Computed values

selenospinel CuRh2Se4, (111) slab | DFT (r2SCAN) | work function 4.9 eV
MnRuSi (P-62m), (10-11) surface | DFT (r2SCAN) | work function 4.2 eV
cubic ScCuSn (F-43m), (100) slab | DFT (r2SCAN) | work function 3.8 eV
Ca2MnAl3 (R-3m), (20-25) surface | DFT (r2SCAN) | work function 3.2 eV
YAlB4 (Cmmm), (201) surface | DFT (r2SCAN) | work function 4.0 eV
rhombohedral Li3In3Sn5 (R3m), (11-20) slab | r2SCAN+rVV10 | work function 4.1 eV
hexagonal Ti2AlN (P63/mmc), (10-12) slab | DFT (r2SCAN) | work function 3.6 eV
trigonal ZrMnBe2B2 (P-3m1), (11-20) slab | DFT (r2SCAN) | work function 4.5 eV
tetragonal LuMnCoSi2 (P4/nmm), (103) slab | DFT (r2SCAN) | work function 4.0 eV
orthorhombic Na2CrN2 (Ibam), (100) slab | DFT (PBEsol) | work function 2.5 eV
tetragonal SmTc2Si2 (I4/mmm), (105) slab | DFT (r2SCAN) | work function 3.8 eV
hexagonal Zr2Mn3Ge (P63/mmc), (0001) slab | DFT (r2SCAN) | work function 3.6 eV